Relaxed structures from a DFT study of a Ga vacancy near the interface of Al2SiO5 on GaN(0001)

They can include metastable forms and reference structures, such as a clean host or a free molecule. Learned potentials proposed many of the starting structures, and made any amorphous part.

A periodic cell (Al30Ga74H4N75O76Si15, charge -1, net moment 2 μB), relaxed in HSE06:
274
Lattice="11.4785 0 0 -0.4415 11.47 0 0.5053 -0.5656 23.5528" pbc="T T T"
N 3.587 0.928 0.027
N 7.239 8.61 0.05
N 0.994 10.141 0.039
N 0.469 1.667 0.053
N 2.695 3.969 0.085
N 8.074 5.555 0.082
N 10.283 7.851 0.066
N 9.381 10.875 0.075
Ga 8.459 0.727 0.497
Ga 5.384 1.494 0.5
Ga 7.574 3.734 0.547
Ga 3.638 7.54 0.532
Ga 10.686 3.007 0.639
Ga 4.507 4.517 0.581
Ga 1.416 5.3 0.625
Ga 9.877 6.008 0.609
Ga 6.696 6.829 0.626
Ga 5.847 9.836 0.559
Ga 2.818 10.558 0.585
Ga 2.243 2.196 0.683
Ga 0.585 8.338 0.653
Ga 8.938 9.086 0.723
Ga -0.332 11.385 0.713
N 8.472 0.691 2.474
N 5.398 1.447 2.474
N 7.601 3.742 2.51
N 4.512 4.501 2.546
N 3.617 7.566 2.524
N 5.847 9.884 2.519
N 2.757 10.62 2.543
N 2.292 2.196 2.602
N 10.691 2.984 2.58
N 1.427 5.299 2.57
N 9.829 6.044 2.561
N 6.724 6.815 2.577
N 0.561 8.339 2.581
N 8.948 9.105 2.635
N -0.345 11.383 2.627
Ga 6.718 0.188 3.164
Ga 3.643 0.927 3.185
Ga 0.528 1.706 3.243
Ga 8.915 2.47 3.169
Ga 5.835 3.231 3.157
Ga 2.75 4.001 3.186
Ga 11.144 4.77 3.208
Ga 8.05 5.53 3.171
Ga 4.946 6.292 3.165
Ga 1.883 7.066 3.222
Ga 10.275 7.82 3.229
Ga 7.156 8.6 3.199
Ga 4.08 9.346 3.169
Ga 1.005 10.12 3.232
Ga 9.352 10.903 3.223
N 6.726 0.182 5.119
N 3.631 0.933 5.132
N 8.932 2.465 5.119
N 5.838 3.232 5.11
N 2.744 3.994 5.135
N 11.145 4.763 5.145
N 8.055 5.531 5.12
N 4.949 6.297 5.119
N 7.158 8.602 5.145
N 4.074 9.36 5.126
N 0.538 1.702 5.179
N 1.867 7.069 5.157
N 10.268 7.834 5.17
N 0.989 10.127 5.173
N 9.365 10.898 5.163
Ga 7.609 3.743 5.745
Ga 6.717 6.806 5.748
Ga 11.575 -0.08 5.824
Ga 8.482 0.696 5.794
Ga 5.391 1.449 5.756
Ga 2.314 2.213 5.801
Ga 10.694 2.984 5.789
Ga 4.508 4.513 5.755
Ga 1.434 5.277 5.787
Ga 9.823 6.038 5.772
Ga 3.637 7.579 5.774
Ga 0.558 8.346 5.821
Ga 8.925 9.107 5.789
Ga 5.829 9.87 5.788
Ga 2.757 10.625 5.813
N 8.489 0.698 7.74
N 5.378 1.451 7.691
N 2.31 2.199 7.744
N 10.704 2.987 7.733
N 7.617 3.743 7.686
N 4.506 4.514 7.705
N 1.438 5.288 7.713
N 9.833 6.038 7.708
N 6.718 6.804 7.689
N 3.634 7.577 7.707
N 8.925 9.105 7.734
N 5.822 9.87 7.739
N 11.562 -0.084 7.778
N 0.565 8.363 7.767
N 2.749 10.62 7.768
Ga 5.826 3.245 8.281
Ga 8.054 5.537 8.299
Ga 4.941 6.288 8.326
Ga 10.267 7.828 8.342
Ga 6.706 0.201 8.351
Ga 3.635 0.933 8.403
Ga 0.539 1.708 8.399
Ga 8.944 2.485 8.372
Ga 2.745 4.004 8.426
Ga 11.171 4.77 8.37
Ga 1.889 7.055 8.386
Ga 7.154 8.583 8.358
Ga 4.06 9.328 8.427
Ga 9.348 10.879 8.418
Ga 0.987 10.149 8.453
N 6.023 3.07 10.175
N 8.073 5.555 10.229
N 4.984 6.538 10.236
N 6.698 0.221 10.276
N 8.969 2.498 10.332
N 2.655 3.977 10.29
N 11.164 4.78 10.316
N 1.88 7.059 10.316
N 10.282 7.819 10.268
N 7.151 8.58 10.298
N 3.625 0.915 10.363
N 0.501 1.682 10.35
N 4.052 9.305 10.378
N 0.965 10.182 10.447
N 9.3 10.87 10.391
Ga 2.306 2.258 10.893
Ga 7.642 3.813 10.879
Ga 9.84 6.05 10.852
Ga 6.75 6.784 10.911
Ga 0.556 8.333 10.897
Ga 5.83 9.876 10.898
Ga 11.482 -0.052 11.033
Ga 8.43 0.728 10.953
Ga 5.357 1.444 10.978
Ga 10.734 3.018 10.963
Ga 1.502 5.271 10.964
Ga 8.916 9.035 10.99
Ga 2.788 10.607 11.099
Ga 3.578 7.528 11.153
H 9.072 8.687 12.478
O 6.005 10.29 12.621
O 2.198 2.019 12.739
O 7.578 3.828 12.715
O 9.784 5.676 12.701
O 6.849 6.41 12.685
O 0.823 8.274 12.687
O 8.311 1.083 12.827
O 5.432 1.819 12.81
O 11.056 0.374 12.897
O 11.104 3.17 12.883
O 1.198 5.472 12.88
O 3.535 7.159 12.934
O 3.273 10.48 12.868
O 4 4.071 13.131
Al 7.075 2.266 13.417
Al 0.599 1.77 13.51
Al 11.148 4.848 13.474
Al 8.192 5.427 13.519
Al 3.82 2.313 13.629
Al 9.479 0.19 13.868
Al 2.25 6.524 13.876
O 8.154 10.075 14.009
Si 6.464 10.05 14.105
Si 0.557 8.791 14.161
Al 6.339 7.017 14.293
Si 2.849 10.822 14.367
O 1.338 10.172 14.465
Si 4.302 4.671 14.571
O 8.121 7.019 14.627
O 10.522 8.786 14.59
O 3.432 0.916 14.655
O 5.962 8.629 14.654
O 8.754 4.474 14.895
O 5.568 5.58 14.88
Al 8.84 8.611 14.859
O 1.209 7.505 15.03
O 7.091 2.394 15.097
O 6.497 -0.308 15.171
O 0.751 1.723 15.191
O 2.986 5.472 15.228
O 4.166 3.201 15.344
O 11.183 5.267 15.265
O 9.689 0.764 15.447
O 3.556 10.3 15.83
Si 9.764 4.774 16.038
Al 0.127 6.778 16.389
O 8.593 9.226 16.421
Al 1.107 0.882 16.589
Si 6.677 2.429 16.596
Al 5.176 11.057 16.646
O 5.361 1.461 16.922
Al 3.716 2.361 16.862
O 10.097 3.392 16.882
O 0.78 10.624 16.893
Al 9.506 1.372 16.991
O 1.721 3.505 17.039
Al 2.752 4.996 17.037
O 9.681 6.118 16.972
O 6.551 3.873 17.25
O 2.715 0.984 17.354
O 1.453 6.187 17.432
O 11.18 8.166 17.365
Al 2.661 10.633 17.378
O 7.816 1.647 17.548
Al 11.673 3.254 17.753
O 3.887 6.594 17.757
O 6.7 6.78 17.774
Si 8.144 9.697 17.836
O 6.533 10.123 17.779
O 11.293 1.398 17.891
O 3.96 3.844 17.897
Si 0.398 9.439 17.949
O 9.364 -0.287 18.233
Al 8.428 6.737 18.231
O 2.023 9.054 18.179
O 4.209 10.762 18.211
Al 2.396 7.324 18.458
Al 5.548 4.073 18.648
Si 5.316 6.892 18.566
O 8.451 8.444 18.826
Al 10.749 0.143 19.244
O 11.3 4.106 19.221
Al 5.443 10.058 19.227
O 11.241 10.188 19.196
O 8.817 5.321 19.295
O 4.973 8.299 19.322
Al 7.544 1.722 19.397
O 9.153 2.557 19.506
O 5.394 5.58 19.592
O 6.21 2.809 19.674
Si 9.74 4.105 19.704
O 7.09 0.076 19.969
O 2.062 6.973 20.069
O 10.686 0.9 20.896
O 5.35 10.03 21.09
O 1.741 -0.373 21.302
O 1.417 2.571 21.309
O 10.102 3.826 21.327
O 2.318 4.732 21.313
O 9.39 7.318 21.31
O 7.655 1.945 21.369
O 4.607 2.626 21.425
O 6.358 7.489 21.366
O 2.93 9.047 21.371
O 8.033 9.857 21.352
Al 9.43 2.141 21.532
Si 6.243 2.926 21.528
O 6.703 4.468 21.523
Al 5.674 5.868 21.526
O 0.273 6.027 21.476
Si 2.421 6.359 21.505
O 4.053 6.676 21.512
Al 4.612 8.433 21.519
O 0.235 8.65 21.46
Si 6.752 10.808 21.484
Al 0.454 4.237 21.567
Al 7.928 8.142 21.706
Al 0.83 0.993 21.752
Al 3.046 3.213 21.794
Si 1.521 9.593 21.819
Si 10.874 7.321 21.865
H 4.046 0.366 22.561
H 8.539 4.998 22.617
H 9.888 10.231 22.612
N 7.178 -0.342 23.257
N 9.467 1.932 23.429
N 6.313 2.689 23.426
N 2.313 6.528 23.369
N 11.693 4.173 23.512
N 5.475 5.717 23.536
N 4.63 8.741 23.491

A periodic cell (Al30Ga74H4N75O76Si15, charge -2, net moment 1 μB), relaxed in HSE06:
274
Lattice="11.4785 0 0 -0.4415 11.47 0 0.5053 -0.5656 23.5528" pbc="T T T"
N 3.577 0.925 0.02
N 0.459 1.669 0.05
N 7.228 8.611 0.024
N 0.984 10.137 0.043
N 2.69 3.965 0.068
N 8.065 5.556 0.078
N 10.275 7.854 0.065
N 9.37 10.877 0.067
Ga 8.445 0.725 0.496
Ga 5.373 1.493 0.497
Ga 7.562 3.735 0.546
Ga 3.627 7.534 0.527
Ga 5.837 9.831 0.548
Ga 10.678 3.008 0.639
Ga 4.502 4.512 0.571
Ga 1.411 5.298 0.616
Ga 9.869 6.008 0.604
Ga 6.688 6.834 0.613
Ga 2.811 10.554 0.585
Ga 2.235 2.195 0.676
Ga 0.578 8.333 0.657
Ga 8.922 9.088 0.712
Ga -0.342 11.386 0.711
N 8.464 0.691 2.468
N 5.391 1.447 2.465
N 7.593 3.742 2.503
N 4.506 4.5 2.533
N 3.611 7.564 2.515
N 5.84 9.884 2.508
N 2.752 10.62 2.539
N 2.286 2.196 2.593
N 10.685 2.985 2.576
N 1.423 5.299 2.56
N 9.824 6.044 2.553
N 6.716 6.817 2.563
N 0.556 8.338 2.58
N 8.94 9.106 2.624
N -0.352 11.384 2.622
Ga 6.71 0.188 3.162
Ga 3.637 0.928 3.185
Ga 0.523 1.708 3.242
Ga 8.908 2.47 3.167
Ga 5.828 3.231 3.155
Ga 2.746 4.001 3.184
Ga 11.14 4.771 3.205
Ga 8.042 5.531 3.164
Ga 4.941 6.291 3.16
Ga 1.879 7.065 3.22
Ga 10.267 7.821 3.224
Ga 7.148 8.6 3.194
Ga 4.076 9.344 3.167
Ga 0.999 10.121 3.231
Ga 9.344 10.904 3.221
N 6.722 0.183 5.11
N 3.628 0.936 5.125
N 8.928 2.465 5.111
N 5.835 3.232 5.096
N 2.74 3.995 5.125
N 11.143 4.764 5.138
N 8.05 5.533 5.105
N 4.945 6.297 5.108
N 7.153 8.604 5.134
N 4.072 9.36 5.12
N 0.535 1.705 5.173
N 1.865 7.071 5.151
N 10.264 7.836 5.161
N 0.986 10.13 5.168
N 9.36 10.902 5.156
Ga 7.602 3.744 5.747
Ga 6.713 6.805 5.745
Ga 11.571 -0.075 5.823
Ga 8.476 0.701 5.798
Ga 5.39 1.455 5.765
Ga 2.312 2.216 5.803
Ga 10.688 2.985 5.791
Ga 4.508 4.509 5.761
Ga 1.433 5.279 5.787
Ga 9.816 6.037 5.766
Ga 3.637 7.578 5.776
Ga 0.555 8.348 5.817
Ga 8.919 9.111 5.782
Ga 5.828 9.874 5.789
Ga 2.758 10.629 5.811
N 8.486 0.701 7.74
N 5.379 1.448 7.683
N 2.31 2.203 7.739
N 10.704 2.989 7.73
N 7.625 3.747 7.667
N 4.507 4.51 7.688
N 1.437 5.297 7.708
N 9.831 6.04 7.695
N 6.717 6.805 7.678
N 3.635 7.578 7.708
N 8.921 9.112 7.72
N 5.827 9.871 7.733
N 11.562 -0.077 7.771
N 0.563 8.37 7.759
N 2.753 10.622 7.761
Ga 8.05 5.53 8.296
Ga 4.944 6.271 8.322
Ga 10.257 7.83 8.323
Ga 6.701 0.208 8.369
Ga 3.643 0.941 8.402
Ga 0.541 1.716 8.403
Ga 8.935 2.495 8.385
Ga 5.839 3.242 8.361
Ga 2.758 4.011 8.43
Ga 11.172 4.773 8.366
Ga 1.886 7.062 8.383
Ga 7.153 8.58 8.358
Ga 4.069 9.332 8.424
Ga 0.991 10.159 8.443
Ga 9.347 10.884 8.415
N 5.953 3.173 10.193
N 8.072 5.544 10.221
N 4.988 6.541 10.224
N 10.269 7.822 10.237
N 6.695 0.196 10.293
N 8.991 2.497 10.338
N 2.606 3.988 10.281
N 11.154 4.792 10.309
N 1.869 7.08 10.322
N 7.157 8.566 10.292
N 3.64 0.93 10.358
N 0.507 1.685 10.354
N 4.067 9.313 10.376
N 0.981 10.194 10.43
N 9.31 10.869 10.385
Ga 7.563 3.779 10.834
Ga 9.822 6.052 10.826
Ga 8.429 0.734 10.93
Ga 5.392 1.561 10.909
Ga 2.316 2.269 10.88
Ga 6.752 6.765 10.902
Ga 0.534 8.354 10.861
Ga 5.849 9.876 10.909
Ga 11.49 -0.049 11.026
Ga 10.733 3.027 10.958
Ga 1.483 5.283 10.952
Ga 8.918 9.034 10.984
Ga 3.588 7.536 11.122
Ga 2.812 10.63 11.081
H 9.095 8.728 12.483
O 2.209 2.015 12.732
O 7.6 3.797 12.7
O 9.787 5.688 12.678
O 6.873 6.412 12.689
O 0.487 8.383 12.661
O 6.13 10.139 12.655
O 8.31 1.033 12.826
O 5.443 1.786 12.809
O 11.075 0.379 12.907
O 11.126 3.2 12.892
O 1.215 5.499 12.889
O 3.542 7.179 12.902
O 3.263 10.429 12.867
O 4 4.057 13.154
Al 7.084 2.241 13.393
Al 0.611 1.793 13.507
Al 11.149 4.891 13.467
Al 8.202 5.379 13.474
Al 3.841 2.276 13.6
Al 9.499 0.19 13.86
Al 2.373 6.425 13.883
O 8.274 10.019 14.118
Si 0.594 8.734 14.175
Si 6.558 9.983 14.155
Al 6.395 6.99 14.31
Si 2.835 10.796 14.357
O 1.305 10.154 14.465
O 3.413 0.89 14.638
Si 4.376 4.607 14.594
O 8.164 6.984 14.642
O 6.033 8.588 14.757
O 8.798 4.454 14.863
O 5.631 5.537 14.876
O 10.677 8.381 14.947
O 1.434 7.529 14.96
Al 8.912 8.531 14.998
O 7.153 2.366 15.084
O 6.553 -0.347 15.179
O 0.762 1.768 15.197
O 3.062 5.411 15.25
O 11.149 5.416 15.25
O 4.26 3.131 15.336
O 9.722 0.813 15.421
O 3.559 10.286 15.818
Si 9.745 4.902 16.015
Al 0.139 6.99 16.25
O 8.655 9.185 16.545
Al 1.113 0.936 16.603
Si 6.722 2.403 16.578
Al 5.216 10.998 16.645
Al 9.572 1.696 16.821
O 5.429 1.417 16.93
Al 3.808 2.334 16.862
O 10.123 3.499 16.859
O 0.781 10.664 16.893
Al 2.743 5.026 17.048
O 9.541 6.165 16.991
O 1.698 3.562 17.078
O 6.57 3.847 17.229
O 2.736 1.015 17.345
O 1.42 6.248 17.331
Al 2.67 10.657 17.359
O 7.91 1.67 17.518
O 11.233 8.177 17.513
Al 11.67 3.336 17.797
O 3.826 6.578 17.78
O 6.619 6.74 17.765
O 6.512 10.07 17.793
O 11.235 1.462 17.861
O 3.986 3.832 17.869
Si 8.13 9.653 17.946
Si 0.42 9.506 17.998
O 2.046 9.107 18.195
O 4.209 10.767 18.198
Al 8.336 6.7 18.258
Al 2.315 7.344 18.426
O 9.282 -0.406 18.458
Al 5.571 4.065 18.631
Si 5.254 6.875 18.584
O 8.336 8.364 18.925
Al 10.693 0.185 19.245
Al 5.413 10.049 19.235
O 11.31 10.316 19.225
O 11.27 4.151 19.271
O 8.75 5.299 19.327
O 4.931 8.287 19.337
Al 7.574 1.69 19.374
O 9.161 2.561 19.519
O 5.36 5.555 19.599
O 6.244 2.798 19.651
Si 9.703 4.115 19.745
O 7.012 0.082 19.969
O 2.036 6.962 20.042
O 10.685 0.922 20.913
O 5.325 10.014 21.098
O 1.772 -0.363 21.332
O 1.415 2.57 21.294
O 2.301 4.732 21.3
O 9.386 7.31 21.315
O 8.005 9.866 21.344
O 7.658 1.923 21.364
O 4.607 2.64 21.391
O 10.076 3.836 21.36
O 6.341 7.472 21.356
O 2.905 9.012 21.375
Si 6.248 2.916 21.507
O 6.705 4.46 21.512
Al 5.658 5.851 21.524
O 0.279 6.04 21.484
Si 2.394 6.362 21.488
O 4.032 6.661 21.502
Al 4.595 8.413 21.51
O 0.214 8.667 21.455
Si 6.721 10.811 21.48
Al 9.426 2.138 21.552
Al 0.444 4.24 21.558
Al 0.832 0.994 21.749
Al 7.914 8.143 21.663
Al 3.043 3.217 21.778
Si 1.513 9.593 21.827
Si 10.868 7.33 21.867
H 4.031 0.357 22.555
H 8.533 4.997 22.613
H 9.878 10.236 22.604
N 7.161 -0.343 23.254
N 9.456 1.931 23.439
N 6.305 2.684 23.41
N 2.302 6.526 23.363
N 11.687 4.173 23.504
N 5.466 5.712 23.524
N 4.618 8.733 23.484

A periodic cell (Al30Ga74H4N75O76Si15, charge -3), relaxed in HSE06:
274
Lattice="11.4785 0 0 -0.4415 11.47 0 0.5053 -0.5656 23.5528" pbc="T T T"
N 3.577 0.922 0.016
N 0.459 1.667 0.046
N 7.228 8.609 0.017
N 0.983 10.135 0.039
N 2.689 3.962 0.064
N 8.066 5.553 0.071
N 10.275 7.852 0.061
N 9.37 10.876 0.063
Ga 8.444 0.724 0.498
Ga 5.373 1.49 0.499
Ga 7.561 3.732 0.545
Ga 3.627 7.531 0.528
Ga 5.836 9.828 0.547
Ga 10.678 3.005 0.64
Ga 4.502 4.509 0.571
Ga 1.411 5.295 0.618
Ga 9.868 6.006 0.605
Ga 6.688 6.831 0.611
Ga 2.812 10.55 0.585
Ga 2.234 2.193 0.677
Ga 0.578 8.331 0.657
Ga 8.92 9.086 0.711
Ga -0.343 11.384 0.712
N 8.464 0.688 2.465
N 5.392 1.444 2.462
N 7.593 3.739 2.498
N 4.506 4.497 2.526
N 9.825 6.042 2.549
N 3.61 7.562 2.509
N 5.84 9.882 2.502
N 2.752 10.617 2.534
N 2.286 2.194 2.59
N 10.685 2.983 2.573
N 1.423 5.296 2.557
N 6.717 6.815 2.555
N 0.556 8.336 2.576
N 8.94 9.104 2.619
N -0.352 11.382 2.619
Ga 6.71 0.184 3.166
Ga 3.638 0.925 3.188
Ga 0.524 1.706 3.247
Ga 8.908 2.468 3.172
Ga 5.828 3.229 3.159
Ga 2.748 3.999 3.189
Ga 11.14 4.769 3.21
Ga 8.042 5.529 3.167
Ga 4.941 6.288 3.163
Ga 1.88 7.062 3.223
Ga 10.267 7.819 3.228
Ga 7.148 8.597 3.197
Ga 4.077 9.341 3.171
Ga 1 10.119 3.234
Ga 9.344 10.901 3.226
N 6.723 0.179 5.108
N 3.629 0.932 5.121
N 8.93 2.463 5.109
N 5.835 3.23 5.093
N 2.742 3.994 5.122
N 11.144 4.762 5.137
N 8.051 5.53 5.099
N 4.946 6.296 5.099
N 1.865 7.068 5.145
N 7.154 8.602 5.128
N 4.074 9.358 5.114
N 0.536 1.703 5.172
N 10.264 7.834 5.159
N 0.988 10.128 5.166
N 9.361 10.9 5.155
Ga 11.573 -0.078 5.83
Ga 8.475 0.698 5.805
Ga 5.391 1.452 5.769
Ga 2.315 2.215 5.809
Ga 10.689 2.984 5.799
Ga 7.602 3.744 5.753
Ga 4.511 4.513 5.776
Ga 1.436 5.277 5.794
Ga 9.815 6.035 5.774
Ga 6.711 6.803 5.758
Ga 3.641 7.573 5.787
Ga 0.557 8.345 5.823
Ga 8.917 9.106 5.792
Ga 5.829 9.867 5.8
Ga 2.761 10.624 5.819
N 8.486 0.701 7.741
N 5.38 1.441 7.68
N 2.313 2.2 7.738
N 10.706 2.988 7.732
N 7.626 3.747 7.665
N 4.513 4.514 7.686
N 1.44 5.294 7.707
N 9.836 6.038 7.697
N 6.727 6.804 7.67
N 3.63 7.58 7.697
N 8.923 9.111 7.721
N 5.83 9.864 7.734
N 11.565 -0.077 7.772
N 0.562 8.369 7.758
N 2.756 10.619 7.76
Ga 8.045 5.534 8.304
Ga 10.259 7.83 8.332
Ga 6.699 0.2 8.377
Ga 3.645 0.936 8.404
Ga 0.545 1.717 8.409
Ga 8.931 2.497 8.392
Ga 5.832 3.247 8.366
Ga 2.776 4.016 8.437
Ga 11.178 4.774 8.374
Ga 4.947 6.286 8.417
Ga 1.897 7.062 8.388
Ga 7.153 8.566 8.383
Ga 4.073 9.317 8.444
Ga 0.996 10.156 8.447
Ga 9.347 10.882 8.42
N 5.983 3.113 10.184
N 8.07 5.545 10.222
N 4.978 6.455 10.242
N 10.281 7.823 10.243
N 6.701 0.173 10.298
N 8.996 2.499 10.341
N 2.572 3.964 10.275
N 11.154 4.798 10.315
N 1.88 7.081 10.32
N 7.192 8.57 10.308
N 3.637 0.929 10.358
N 0.504 1.678 10.359
N 4.059 9.337 10.382
N 0.982 10.194 10.431
N 9.316 10.876 10.383
Ga 7.554 3.789 10.827
Ga 9.811 6.056 10.822
Ga 8.428 0.735 10.921
Ga 5.397 1.53 10.91
Ga 2.314 2.255 10.881
Ga 1.498 5.292 10.944
Ga 6.668 6.742 10.873
Ga 0.554 8.347 10.863
Ga 5.854 9.845 10.907
Ga 11.49 -0.055 11.023
Ga 10.738 3.031 10.952
Ga 8.927 9.034 10.992
Ga 3.676 7.471 11.074
Ga 2.819 10.625 11.079
H 9.167 8.786 12.494
O 2.211 2.001 12.741
O 7.597 3.802 12.698
O 9.794 5.695 12.681
O 6.909 6.439 12.685
O 0.489 8.405 12.666
O 6.118 10.139 12.66
O 8.306 1.036 12.823
O 5.439 1.783 12.817
O 11.074 0.38 12.911
O 11.132 3.206 12.898
O 1.224 5.512 12.891
O 3.543 7.22 12.896
O 3.261 10.498 12.88
O 3.99 4.058 13.153
Al 7.082 2.247 13.385
Al 0.608 1.794 13.504
Al 11.16 4.902 13.456
Al 8.202 5.389 13.457
Al 3.843 2.283 13.597
Al 9.494 0.191 13.85
Al 2.387 6.452 13.865
O 8.268 10.025 14.126
Si 0.602 8.752 14.177
Si 6.55 9.985 14.155
Al 6.406 7.003 14.292
Si 2.831 10.829 14.369
O 1.306 10.175 14.477
Si 4.379 4.623 14.582
O 3.411 0.923 14.687
O 8.172 6.999 14.66
O 6.036 8.592 14.773
O 8.779 4.466 14.861
O 5.632 5.552 14.865
O 1.443 7.545 14.961
O 10.687 8.394 14.961
Al 8.917 8.544 15.002
O 7.158 2.363 15.082
O 6.548 -0.345 15.184
O 0.75 1.766 15.198
O 3.064 5.423 15.242
O 11.138 5.433 15.247
O 4.281 3.151 15.338
O 9.716 0.81 15.415
O 3.554 10.3 15.828
Si 9.73 4.919 16.005
Al 0.149 7.003 16.233
Al 1.104 0.933 16.602
Si 6.713 2.403 16.571
O 8.674 9.203 16.554
Al 5.209 10.996 16.645
Al 9.562 1.716 16.796
Al 3.798 2.325 16.835
O 10.115 3.507 16.843
O 5.424 1.414 16.929
O 0.775 10.662 16.9
Al 2.741 5.024 17.03
O 9.522 6.162 17.002
O 1.689 3.566 17.057
O 6.562 3.843 17.23
O 1.42 6.247 17.323
O 2.723 1.017 17.36
Al 2.664 10.662 17.369
O 7.907 1.673 17.513
O 11.237 8.168 17.522
Al 11.662 3.342 17.776
O 3.821 6.577 17.781
O 6.611 6.734 17.774
O 6.506 10.062 17.796
O 11.222 1.465 17.854
O 3.972 3.821 17.864
Si 0.414 9.504 18.002
Si 8.126 9.653 17.952
O 2.042 9.108 18.203
O 4.204 10.768 18.206
Al 8.327 6.694 18.262
Al 2.307 7.34 18.422
O 9.263 -0.408 18.485
Al 5.556 4.053 18.627
Si 5.245 6.868 18.588
O 8.328 8.358 18.927
Al 10.686 0.193 19.238
Al 5.409 10.046 19.236
O 11.298 10.318 19.223
O 11.264 4.15 19.253
O 8.744 5.296 19.338
O 4.924 8.282 19.343
Al 7.573 1.685 19.366
O 9.158 2.559 19.517
O 6.242 2.793 19.649
O 5.347 5.544 19.6
Si 9.703 4.113 19.739
O 7 0.083 19.97
O 2.033 6.958 20.04
O 10.686 0.923 20.91
O 5.323 10.009 21.098
O 1.771 -0.366 21.327
O 1.415 2.567 21.292
O 2.299 4.729 21.298
O 9.386 7.312 21.31
O 8 9.865 21.339
O 7.659 1.92 21.361
O 4.605 2.638 21.386
O 10.082 3.831 21.353
O 6.341 7.465 21.35
O 2.903 9.009 21.37
Al 9.426 2.136 21.548
Si 6.248 2.912 21.503
O 6.705 4.456 21.508
Al 5.656 5.845 21.522
O 0.274 6.036 21.48
Si 2.393 6.36 21.486
O 4.031 6.658 21.498
Al 4.594 8.409 21.507
O 0.215 8.664 21.451
Si 6.718 10.811 21.479
Al 0.444 4.238 21.563
Al 0.83 0.991 21.747
Al 7.912 8.142 21.658
Al 3.042 3.215 21.776
Si 1.512 9.59 21.826
Si 10.867 7.327 21.866
H 4.032 0.355 22.552
H 8.533 4.994 22.607
H 9.877 10.236 22.599
N 7.159 -0.344 23.251
N 9.456 1.929 23.435
N 6.304 2.681 23.404
N 2.3 6.523 23.358
N 11.687 4.17 23.502
N 5.465 5.709 23.518
N 4.617 8.73 23.479
